Computed values

Q: What does r²SCAN+rVV10 give for tetragonal Ag1 Cl1 O4 Pb4 (P4/n) (absolute temperature 300 K)?
A: The phonon frequency below which 50% of the heat is carried is 21 1/cm and the phonon frequency below which 90% of the heat is carried is 57 1/cm.